Computed values

1. hexagonal-diamond Ge, (11-20) plane strained biaxially by +2.4%, remaining dimensions unchanged: AM05 strain energy per atom 13.22 meV per atom, average in-plane normal stress (+ tensile, − compressive) 3.603 GPa
2. Ca4AsSbO (I4mm), under biaxial strain of +1.6% in the (100) plane: MACE-MPA-0 (machine-learned potential) strain energy per atom 3.703 meV per atom, average in-plane normal stress (+ tensile, − compressive) 1.466 GPa
3. ordered In0.75Al0.25P0.25As0.75 (R3m), uniaxial [1-100] strain of +1.5%: r2SCAN+D4 strain energy per atom 1.638 meV per atom, longitudinal stress in uniaxial tension (+) or compression (−) 1.349 GPa
4. NbAs (I41md), under biaxial strain of +2.4% in the (100) plane: SOGGA11 strain energy per atom 13.44 meV per atom, average in-plane normal stress (+ tensile, − compressive) 5.477 GPa
5. ordered Mg0.25Cd0.25Hg0.5Se (I-42m), uniaxial [100] strain of -1.6%: PET-OMAD-S+D3(BJ) (machine-learned potential) strain energy per atom 0.375 meV per atom, longitudinal stress in uniaxial tension (+) or compression (−) -0.278 GPa
6. NiAs-type MgSe (P63/mmc), (0001) plane strained biaxially by +3%, remaining dimensions unchanged: LAK strain energy per atom 18.18 meV per atom, average in-plane normal stress (+ tensile, − compressive) 4.418 GPa
7. ordered CuIn0.5Ga0.5S2 (I-4), uniaxial [110] strain of -1.5%: PBEsol strain energy per atom 1.204 meV per atom, longitudinal stress in uniaxial tension (+) or compression (−) -1.317 GPa
8. Ag2ZnPbS4 (I-4), under biaxial strain of -1% in the (001) plane: PET-OMat-S (machine-learned potential) strain energy per atom 0.745 meV per atom, average in-plane normal stress (+ tensile, − compressive) -0.476 GPa
9. rhombohedral Sb2Te3 (R-3m), +2.4% shear strain between [11-20] and [0001]: BEEF-vdW strain energy per atom 0.889 meV per atom, shear stress σs 0.337 GPa
10. SnSi6C (P-42m), under biaxial strain of +2.4% in the (001) plane: BLYP strain energy per atom 10.27 meV per atom, average in-plane normal stress (+ tensile, − compressive) 3.439 GPa
11. B2NP (P-4m2), +2% uniaxial strain along [001], other dimensions held: PBEsol strain energy per atom 5.261 meV per atom, longitudinal stress in uniaxial tension (+) or compression (−) 9.857 GPa
12. rhombohedral BiAlO3 (R3c), [1-100]–[11-20] shear strain: +2.25%: LDA strain energy per atom 1.700 meV per atom, shear stress σs 2.237 GPa
13. wurtzite ZnSe (P63mc), (11-20) plane strained biaxially by +2%, remaining dimensions unchanged: r²SCAN strain energy per atom 8.104 meV per atom, average in-plane normal stress (+ tensile, − compressive) 2.867 GPa
14. W2Co3Al (Cmmm), under biaxial strain of -3.6% in the (001) plane: EAM (force field) (remark: doubtful: it relaxed to a cell whose proportions differ from the given one's by over 8%) strain energy per atom 17.70 meV per atom, average in-plane normal stress (+ tensile, − compressive) -5.721 GPa
15. LiSnBr3 (P21/m), [100]–[010] shear strain: +2.25%: CHGNet 0.3.0 (machine-learned potential) strain energy per atom 0.047 meV per atom, shear stress σs 0.020 GPa
16. cristobalite-type BAsO4, under biaxial strain of +1.2% in the (110) plane: r²SCAN strain energy per atom 1.056 meV per atom, average in-plane normal stress (+ tensile, − compressive) 1.625 GPa
17. SrPdF6 (Fm-3m), (001) plane strained biaxially by +3%, remaining dimensions unchanged: LDA strain energy per atom 14.00 meV per atom, average in-plane normal stress (+ tensile, − compressive) 3.950 GPa
18. Cs2SrPb2Se4 (C2/m), under biaxial strain of -1% in the (001) plane: LDA strain energy per atom 1.052 meV per atom, average in-plane normal stress (+ tensile, − compressive) -0.517 GPa
19. YInO3 (Pnma), +0.8% biaxial strain in the (010) plane: r²SCAN strain energy per atom 1.274 meV per atom, average in-plane normal stress (+ tensile, − compressive) 1.959 GPa
20. WAlO4 (C2/m), under biaxial strain of -0.5% in the (010) plane: PET-OMat-S+D3(BJ) (machine-learned potential) (remark: doubtful) strain energy per atom 0.666 meV per atom, average in-plane normal stress (+ tensile, − compressive) -1.983 GPa
21. Fr2CuAgO4 (Amm2), +3% [100] uniaxial strain, lateral dimensions fixed: PBEsol strain energy per atom 8.396 meV per atom, longitudinal stress in uniaxial tension (+) or compression (−) 3.758 GPa
22. ordered Ge2.5Si0.5N4 (F-43m), under biaxial strain of -1.5% in the (111) plane: r²SCAN strain energy per atom 9.362 meV per atom, average in-plane normal stress (+ tensile, − compressive) -10.71 GPa
23. ordered In0.25Ga0.25Al0.5Sb0.5As0.5 (Cm), uniaxial [010] strain of +1.2%: r²SCAN strain energy per atom 1.068 meV per atom, longitudinal stress in uniaxial tension (+) or compression (−) 1.035 GPa
24. GeGa2O4 (Ama2), under biaxial strain of -2% in the (010) plane: MACE-MPA-0 (machine-learned potential) strain energy per atom 4.516 meV per atom, average in-plane normal stress (+ tensile, − compressive) -2.364 GPa